DFT results

L12 LaSn3(111) surface (outermost layer LaSn3, subsurface LaSn3) was studied in r²SCAN, where its isotropic surface stress f (tensile positive) equals 0.2 N/m.
Within HSE, Sr2LaCu2GaO7(100) surface (#46) (outermost layer a half-occupied layer of La, subsurface 2 O, from the bulk band edges) (remark: The ionisation energy lies outside the usual range, so it may be wrong) is found to have an E_vac − E_VBM of 2.04 eV.
Within r²SCAN, Sr2Pt3O8(20-25) surface (#166) (outermost layer Sr, subsurface 4 O, from the bulk band edges) is found to have an electron affinity (EA) of 3.38 eV.
Within r²SCAN, the O–S exchange defect in ZnSO4 (#62) (charge: 0) is found to have a swap energy ΔE_swap for two nearby atoms of 9.65 eV.
Co2Se2BrCl (#25) was studied in r2SCAN+rVV10, where its M_tot (monolayer) equals 0.07 μB per formula unit, its monolayer thickness excluding van der Waals radii equals 5.31 Å, its relaxation strain of the exfoliated layer equals -0.3 %, its interlayer d-spacing of the bulk equals 7.40 Å and its distance of closest approach between atoms of different layers equals 3.61 Å.
Within r2SCAN with HSE06 band edges, Mn replacing Ta (MnTa) in LaTa3O9 (#62) (site 4a at 0 0 0) (remark: further charges may be stable) is found to have a no-phonon line energy for hole trapping by the defect in charge state -2 of 2.76 eV, a Franck–Condon shift for hole capture at charge -2 of 1.04 eV, a mean phonon energy of the q → q + 1 hole-capture transition with q = -2 of 73 meV, a lower limit of the Huang-Rhys parameter for hole capture at q = -2 of 14.3, a classical NMP hole-capture barrier (initial charge state -2) of 0.71 eV and a photoluminescence peak energy for radiative recombination of a valence-band hole with the defect in charge state -2 of 1.71 eV.
Within HSE, interstitial Br (Br_i) diffusion in bixbyite In2O3 (q = +1) (remark: this method missed its lab check) is found to have a 3D migration barrier of 1.20 eV.
Within DD-RSH-CAM, a Ta interstitial (Ta_i) in InTa(PO4)2(SO4) (#9) is found to have a (0/-1) CTL above the VBM of 6.95 eV and a (0/-1) CTL below the CBM of 0.62 eV.